Calculated properties

Compound	Space group	Functional	Vibrational contribution to the free energy at 50 K [meV atom⁻¹]	Vibrational contribution to the free energy at 100 K [meV atom⁻¹]	Vibrational contribution to the free energy at 200 K [meV atom⁻¹]	Vibrational contribution to the free energy at 298 K [meV atom⁻¹]	Vibrational contribution to the free energy at 600 K [meV atom⁻¹]	Vibrational contribution to the free energy at 1000 K [meV atom⁻¹]
HgAsP	R3m	r2SCAN+rVV10	26	16	-15	-57	-228	-513
Mg3Ni20P6	Fm-3m	r2SCAN meta-GGA	43	41	28	5	-106	-311
BaZnF4	Cmc21	r2SCAN meta-GGA	40	36	20	-6	-127	-346
Ru2ZrSi	Fm-3m	r2SCAN meta-GGA	39	38	25	2	-111	-318
La3Au3Bi4	I-43d	r2SCAN+rVV10	15	6	-27	-72	-253	-555
Ba(ClO4)2·3H2O	P63/m	r2SCAN meta-GGA	151	148	137	120	40	-113
RbBe2P3O10	C2/c	r2SCAN meta-GGA	102	101	93	80	11	-130
In2Se3	Imm2	r2SCAN+rVV10	23	17	-10	-48	-207	-478